Formula, Symmetry, System, Method, Result
V₂MoReS₈, -, 2D sheet, PBEsol, electronic density of states near the Fermi level (within about 0.2 eV) 0.367 states/eV per atom
Ti₂CN, P4/mmm, at a pressure of 8 GPa, LAK, electronic density of states near the Fermi level (within about 0.2 eV) 0.299 states/eV per atom; average electron speed at the Fermi level 6.399 10⁵ m/s
L21 Rh₂CuSn, -, "+3.6% (001) biaxial strain, out-of-plane dimension fixed", r²SCAN, electronic density of states near the Fermi level (within about 0.2 eV) 0.394 states/eV per atom; average electron speed at the Fermi level 5.242 10⁵ m/s; strain energy Es 44.38 meV/atom; mean in-plane stress σ∥ (positive = tensile) 12.57 GPa
CSi₂, P3̄m1, -, PBEsol, electronic density of states near the Fermi level (within about 0.2 eV) 0.251 states/eV per atom